PbTlCs2Br6 (P21/c, #14) by r2SCAN+rVV10 → N(E_F) with SOC 0.28 per eV per atom
CuFe5O8 (F-43m) by r2SCAN+U shifted to the HSE06 gap → long-wavelength refractive index 2.78, electronic contribution to the dielectric constant 7.75, index of refraction at 589 nm 2.05, photon energy hν at the 1 per micron onset of direct absorption 1.00 eV, computed optical absorption onset relative to E_g 0.22 eV, photon energy hν at the 10 per micron onset of direct absorption 1.46 eV
Sn4Pt3U3 (I-43d, #220) by DFT-r2SCAN → number of 5s electrons per tin atom in filled states 1.3, centre of gravity of the occupied Sn 5s states with respect to the Fermi energy -7.38 eV, number of 5p electrons per tin atom in filled states 2.5, centre of gravity of the occupied Sn 5p states with respect to the Fermi energy -2.67 eV
Nb2TiTe6 (C2/m, #12) by DFT-HSE06 → largest sphere-integrated Nb moment magnitude 0.60 μ_B